First-principles data

crystal  case  method  remark  core-level Zr 3d5/2 binding energy (from the vacuum level of the adsorbate-free surface, calibrated to one measured line) [eV]
surface-hydroxylated m-ZrO₂(-111) (4.5 OH_br/nm²)  surface Zr atom (bonded to 6 O, and to S of the adsorbate; 1.7 Å below the adsorbate-free surface's top heavy atom; one of 2 alike) beside the adsorbed product of the step OH* + EtSH → SEt* + H2O, adsorbate coverage of 0.75 per nm²  PBEsol ΔSCF on r2SCAN+rVV10 geometries  its lab check passed, but had no case like this; its calibration, in a metal, may not carry over; the product may have lower forms; less sure for a transition metal in a compound  185.68